Calculated properties

- amorphous In-Ga-Zn oxide (In:Ga:Zn = 1:3:6), Zn atom (bonded to 4 O; to 5 O without the defect; 3.45 Å from the defect) at an O vacancy with one H 3.7 Å away (charge -1; as H on metal; the missing O was bonded to 1 Ga and 3 Zn; the metals nearest to the vacant site are Ga at 1.3 Å, Ga at 1.7 Å, Zn at 2.3 Å, Zn at 3.3 Å and Zn at 3.4 Å): LAK on r2SCAN geometries (remark: such values missed their lab check; a learned potential made the glass; metals trap two of the electrons, and in HSE06 such forms are almost never as stable as charge +1) ⁶⁷Zn quadrupole coupling C_Q (eQV_zz/h) -15.7 MHz